| compound | space group | functional | result |
|---|---|---|---|
| Mg6Pt5Cu | P2/m | r²SCAN | main component Vzz of the EFG tensor at Cu 3.32 ×10²¹ V/m²; EFG asymmetry parameter η at the Cu site 0.62; magnitude of the Cu quadrupole coupling constant 17.7 MHz; highest NQR transition frequency for Cu 9.39 MHz |
| Rb3HBrCl | P21/m, #11 | r²SCAN+rVV10 | main component Vzz of the EFG tensor at H -0.029 ×10²¹ V/m²; EFG asymmetry parameter η at the H site 0.96; magnitude of the H quadrupole coupling constant 0.0020 MHz; highest NQR transition frequency for H 0.002 MHz; main component Vzz of the EFG tensor at Br 0.37 ×10²¹ V/m²; EFG asymmetry parameter η at the Br site 0.41 |
| Sr2Ti2O5 | C2/m | r²SCAN+U | main component Vzz of the EFG tensor at Sr -3.76 ×10²¹ V/m²; EFG asymmetry parameter η at the Sr site 0.45; magnitude of the Sr quadrupole coupling constant 27.7 MHz; highest NQR transition frequency for Sr 4.55 MHz |
| Sc8As3P3S | R-3m, #166 | r²SCAN | main component Vzz of the EFG tensor at S -0.31 ×10²¹ V/m²; EFG asymmetry parameter η at the S site 0.00; magnitude of the S quadrupole coupling constant 0.523 MHz; highest NQR transition frequency for S 0.261 MHz |
| Lu3Os4Si13 | Pm-3n | r²SCAN | main component Vzz of the EFG tensor at Lu 28.0 ×10²¹ V/m²; EFG asymmetry parameter η at the Lu site 0.00; magnitude of the Lu quadrupole coupling constant 2364 MHz; highest NQR transition frequency for Lu 507 MHz |
| K3La2BiS6 | C2/m, #12 | r²SCAN+rVV10 | main component Vzz of the EFG tensor at La 5.63 ×10²¹ V/m²; EFG asymmetry parameter η at the La site 0.02; magnitude of the La quadrupole coupling constant 28.0 MHz; highest NQR transition frequency for La 6.01 MHz; main component Vzz of the EFG tensor at Bi -4.50 ×10²¹ V/m²; EFG asymmetry parameter η at the Bi site 0.02 |
| TiRh2Sn2 | Pmmn | r²SCAN | main component Vzz of the EFG tensor at Ti -3.99 ×10²¹ V/m²; EFG asymmetry parameter η at the Ti site 0.79; magnitude of the Ti quadrupole coupling constant 23.8 MHz; highest NQR transition frequency for Ti 4.77 MHz |
| Y2SnBi | Cmcm | r²SCAN+rVV10 | main component Vzz of the EFG tensor at Sn -16.3 ×10²¹ V/m²; EFG asymmetry parameter η at the Sn site 0.53; main component Vzz of the EFG tensor at Bi -6.22 ×10²¹ V/m²; EFG asymmetry parameter η at the Bi site 0.31; magnitude of the Bi quadrupole coupling constant 63.5 MHz; highest NQR transition frequency for Bi 10.5 MHz |